Simulation summary

Formula  Symmetry  Method  Remark  Result
CaPtIn2  Cmcm  r²SCAN  -  absorptive part of the interband relative permittivity at 0.5 eV 35; absorptive part of the interband relative permittivity at 0.75 eV 21; absorptive part of the interband relative permittivity at 1 eV 25; absorptive part of the interband relative permittivity at 1.25 eV 22; absorptive part of the interband relative permittivity at 1.5 eV 19; absorptive part of the interband relative permittivity at 2 eV 15
Sc2Zr4In3C3  C2/c  r²SCAN  -  enthalpy of formation -0.78 eV atom⁻¹
C10H15N3O4  Pc  r2SCAN+rVV10  -  me* at 16° from [10−1] 1.9 m0; me* at 14° from [101] 6.7 m0
LaPd2SbAs  P4/nmm  r²SCAN  -  real dielectric function ε1(633 nm) 3.9; ε″(633 nm) 14
CsNpVBr6  P312  r2SCAN+U  -  average Cs Bader charge 0.89 e; average Np Bader charge 2.00 e; average V Bader charge 1.37 e; average Br Bader charge -0.71 e
Mg14MnTiO16  Pmmm  r2SCAN+U  -  total magnetic moment per atom 0.00 Bohr magnetons per atom
K3BS3  P2_1/c  r2SCAN+rVV10  -  stiffness coefficient c11 33.0 GPa; stiffness coefficient c12 19.6 GPa; stiffness coefficient c13 11.3 GPa; stiffness coefficient c22 45.6 GPa; stiffness coefficient c23 13.2 GPa; stiffness coefficient c33 35.3 GPa
MgCoSn2V3(PO4)6  P1  r2SCAN+U  -  unsigned on-site spin magnetic moment (Co, w/ SOC) 2.62 Bohr magnetons; net μ_spin (SOC) 2.00 μB per formula unit
La8NiAl2  C2/m  r²SCAN  -  intensity reflection coefficient at 450 nm 63 %; intensity reflection coefficient at 550 nm 63 %; intensity reflection coefficient at 633 nm 63 %; intensity reflection coefficient at 650 nm 63 %
Ba3B2S6  C2/c  r2SCAN+rVV10  -  ΔE(VB1–VB2) 0.00 eV
NiRh3Ga  Cmcm  r²SCAN  -  average atomic basin volume of nickel from Bader analysis 10.5 Å^3; average atomic basin volume of rhodium from Bader analysis 14.8 Å^3; average atomic basin volume of gallium from Bader analysis 10.7 Å^3
Cu2In2SeS3  C2  r2SCAN + SOC  -  valence-band spin splitting 1 meV; linear spin-splitting coefficient for holes 0.11 eV Å; conduction-electron spin splitting 2 meV; linear spin-splitting coefficient of the conduction band 0.33 eV Å
Ba4CaCu2O6(CO3)  Amm2  r²SCAN  Its Cu is formally divalent, but has no moment here. Opposed spins weren't tried, and may lie lower and have a far wider gap, so this state and its values may be false  effective mass of holes in the c direction 3.7 m0; hole effective mass along the b axis 3.8 m0; hole effective mass along a 19 m0
Hf2Ni2InSb  Pm  r²SCAN  -  enthalpy of formation -0.62 eV atom⁻¹
CsBa2Al2F11  I4/mmm  r2SCAN shifted to the HSE06 gap  -  refractive index at 589 nm (E ⊥ c) 1.46; refractive index nc at 589 nm 1.45
L10 PdZn  -  r²SCAN  -  stiffness coefficient c11 252 GPa; stiffness coefficient c12 98.6 GPa; stiffness coefficient c13 141 GPa; stiffness coefficient c33 190 GPa; stiffness coefficient c44 85.3 GPa; stiffness coefficient c66 56.4 GPa
ordered Ba0.8Sr0.2Br2  I4/m  r2SCAN+rVV10  -  Sr–Br nearest-neighbor distance 3.22 Å; Ba–Br nearest-neighbor distance 3.30 Å
ZrWIr6  P-6m2  r²SCAN  -  average Zr Bader charge 1.83 e; average W Bader charge 1.32 e; average Ir Bader charge -0.53 e
BaAgGaSn2  I-4m2  r²SCAN  -  Drude plasma energy ħΩ_p 3.22 eV; root-mean-square Fermi velocity 6.49 ×10⁵ m/s; λ × ρ0 32.7 ×10⁻¹⁶ Ω m²; minimum unscreened plasma frequency 2.74 eV; maximum plasma frequency 3.44 eV; product of resistivity and electron mean free path along the most favourable axis 29.2 ×10⁻¹⁶ Ω m²
W4Cr9  R-3m  r²SCAN  -  D(EF) 0.66 per eV per atom
Sc2Ru4Ga3  C2/m  r²SCAN  -  stiffness coefficient c46 5.0 GPa
Y9Al3O2  P-3m1  r²SCAN  -  Drude plasma energy ħΩ_p 2.50 eV; root-mean-square Fermi velocity 3.00 ×10⁵ m/s; λ × ρ0 25.3 ×10⁻¹⁶ Ω m²; minimum unscreened plasma frequency 2.17 eV; maximum plasma frequency 2.66 eV; product of resistivity and electron mean free path along the most favourable axis 22.1 ×10⁻¹⁶ Ω m²
KCrHfS4  P2/m  r²SCAN  -  hole effective mass along a 0.38 m0; hole effective mass along the b axis 1.1 m0
NaBa4B3N6  Im-3m  r²SCAN  -  stiffness coefficient c11 116 GPa; stiffness coefficient c12 43.6 GPa; stiffness coefficient c44 29.2 GPa
Mn6Ge2P  P-62m  r²SCAN  -  V/N 13.3 Å³ per atom
Ti5Ir6Zn  Immm  r²SCAN  -  3d orbital population per Ti atom (occupied states) 2.8; occupied Ti 3d band center relative to the Fermi level -2.99 eV; 5d orbital population per Ir atom (occupied states) 8.0; occupied Ir 5d band center relative to the Fermi level -3.54 eV; 3d orbital population per Zn atom (occupied states) 9.9; occupied Zn 3d band center relative to the Fermi level -7.45 eV
K2CoPt2S4  C2/m  r²SCAN  -  c-axis electron effective mass 1.1 m0; b-axis electron effective mass 20 m0; electron effective mass m* parallel to the reciprocal axis a* 21 m0
NiP3O9  Pbcm  r2SCAN+U  -  calculated band gap 0.91 eV
BaSnP2Se8  P-3  r2SCAN + SOC  -  valence-band spin splitting 0.00 meV; linear spin-splitting coefficient for holes 0.00 eV Å; conduction-electron spin splitting 0.00 meV; linear spin-splitting coefficient of the conduction band 0.00 eV Å
RaP3  P2_1/c  r2SCAN+rVV10  -  average Ra Bader charge 1.45 e; average P Bader charge -0.48 e
KGeBr3  P2_1/m  r2SCAN+rVV10  -  enthalpy of formation -1.16 eV atom⁻¹
Mg2AlSbO6  R3  r²SCAN  -  electron density-of-states effective mass 0.42 m0; effective density of states at the conduction band edge at 300 K 6.9e+18 cm^-3; E_CB2 − E_CB1 4.34 eV; effective mass (holes) 3.6 m0; hole density-of-states effective mass 8.7 m0; Nv at 300 K 6.4e+20 cm^-3